At the r2SCAN level, Ag5Pt2Ni (Cmmm) shows an E_form of 0.06 eV/atom.